Simulation summary

## CrReO4 (P-43m), N substituting for O, 3.12% N
r²SCAN+rVV10 results
cell spin magnetic moment: 39 μB
largest on-site spin moment: 3.214 μB

## W2MoSi6 (Fmmm, orthorhombic), neutral tungsten vacancy, 27-atom cell, from the pure elements
DFT-PBEsol results
formation energy E_f: 3.47 eV

## TaNbP2 (Pc, monoclinic)
r²SCAN+rVV10 results
remark: doubtful: it includes the strain energy of another functional's geometry
alloy formation enthalpy from the I41md parent compounds NbP and TaP: -2.104 meV per atom

## CsHClF(010) surface (Ima2, orthorhombic), 10.3 Å film
DFT-PBEsol results
theoretical band-gap energy: 4.99 eV

## pyrite-type PdS2 (Pa-3)
DFT-PBEsol results
average DOS within approximately ±0.4 eV of the Fermi level: 0.568 states/eV per atom

## SnSSe (P21/m), sheet, 1 layer
HSE03 results
electron affinity: 5.11 eV

## MgCoTi2O6 (R3, rhombohedral)
DFT-PBE results
density: 4.379 g/cm3
⟨d_NN⟩: 1.913 Å
a-axis lattice constant: 5.083 Å
lattice parameter c: 13.98 Å
avg. distance from Co to its 6 NNs: 2.107 Å
avg. distance from Mg to its 6 NNs: 2.115 Å

## VNiSi(110) surface (F-43m, cubic), 5.7 Å film
DFT-PBEsol results
surface energy σ: 2.23 J m-2